Calculated properties

formula	space group	system	method	remark	result	experiment
SrCa5Te6	C2/m	-	DFT-LDA	-	calculated largest spacing between adjacent energy levels near the Fermi level 1.442 eV; calculated ε(lowest unoccupied) − ε(highest occupied) 1.442 eV	-
Sr2SiS4	Ama2	neutral lithium interstitial (Li(i)), 28-atom cell, from the pure elements	HSE	-	formation enthalpy 0.53 eV	-
BaPbF6	R-3	-	PET-MAD-S 1.6 (machine-learned potential)	without LO-TO splitting	highest phonon wavenumber at q = 0 (without LO–TO splitting) 515 cm⁻¹	-
Hf2Sn2S3Se5	P3m1	neutral Hf interstitial, 36-atom cell	DFT-LDA	-	calculated largest spacing between adjacent energy levels near the Fermi level 0.348 eV; calculated ε(lowest unoccupied) − ε(highest occupied) 0.000 eV	-
Ti2VSi2Ge	Cmmm	neutral silicon vacancy (Vac(Si)), 36-atom cell	DFT-LDA	-	DOS within ~0.4 eV of E_F 0.740 states/eV per atom	-
Cu3AsS4	P-43m	titanium on the copper site (TiCu), 1 in 12	PET-OMat-S (machine-learned potential)	-	substitution energy -2.20 eV	-
Hg2ZnS3	C2	gold on the mercury site (AuHg), 1 in 8	r²SCAN	-	calculated largest spacing between adjacent energy levels near the Fermi level 1.238 eV; calculated ε(lowest unoccupied) − ε(highest occupied) 0.000 eV	-
Zr3SOSe3Te	Cm	-	rev-vdW-DF2	-	heat of formation -1.64 eV per atom	-
AuAg5Zn6	Cmmm	(010) surface, 19.7 Å film	vdW-DF2	doubtful	vacuum work function 4.90 eV	-
Ti4Mo	P21/m	-	GGA-PBEsol	-	DOS within ~0.2 eV of E_F 1.499 states/eV per atom	-
CaYCuTe3 (010)	P21/m	6.3 Å film	BLYP	-	CBM depth below vacuum 3.44 eV	-
TlSe-type InGaTe2	I4/mcm	(100) surface, 16.5 Å film	DFT-LDA	-	IP 5.15 eV	-
SrH2S2	P-3m1	two-dimensional crystal, 4 layers	HSE06+D3	-	cleaving energy 0.21 J m-2	-
RuCo2Al3 (110)	P4/mmm	4.1 Å film	GGA-PBEsol	-	DOS within ~0.2 eV of E_F 1.511 states/eV per atom; DOS spin polarization near E_F -45.62 %	-
RbKAuSb	Amm2	tin on the antimony site (SnSb) (10-fold site), 1 in 8	r²SCAN+D3(BJ)	-	calculated largest spacing between adjacent energy levels near the Fermi level 0.628 eV; calculated ε(lowest unoccupied) − ε(highest occupied) 0.317 eV	-
Co2Pt (110)	I4/mmm	7.4 Å film	HSE	doubtful: it includes the strain energy of another functional's geometry	specific surface energy 1.67 J m-2	-
Ru7Ge2Si5	P4/mmm	gallium on the silicon site (GaSi) (site 2 of 3), 10% Ga	r²SCAN	-	DOS within ~0.4 eV of E_F 0.163 states/eV per atom	-
MgHgZn2Te4	P3m1	-	r²SCAN	-	calculated smallest direct gap 0.911 eV	-
CsTlTe	P3m1	zinc on the thallium site (ZnTl), 1 in 9	HSE	doubtful	total spin magnetic moment of the cell 0.500 Bohr magnetons; maximum site-projected spin moment 0.030 Bohr magnetons	-
NbPdSi	P-62m	-	GGA-PBEsol	-	frequency of the lowest Γ-point optical mode (negative values denote imaginary frequencies) 121.4 cm⁻¹	-
CuPN2	I-42d	Ru substituting for Cu, 10% Ru	GGA-PBEsol	-	total spin magnetic moment of the cell 1 Bohr magnetons; maximum site-projected spin moment 0.520 Bohr magnetons	-
Pt3TeSe5	R3	-	HSE06+D3(BJ)	-	calculated energy gap 0.00 eV	-
ordered In0.5Ga0.5As	I-42m	tin on the indium site (SnIn) (site 1 of 2), 1 in 8	HSE	-	calculated largest spacing between adjacent energy levels near the Fermi level 0.497 eV; calculated ε(lowest unoccupied) − ε(highest occupied) 0.000 eV	In0.5Ga0.5As (alloy, F-43m): band gap = 0.72 eV (polycrystal, 300 K, direct, n = 5e16 to 2.5e18 cm-3, photoconductivity)
ScURe4	P63mc	-	MACE-MPA-0 (machine-learned potential)	-	bulk modulus K 231 GPa	-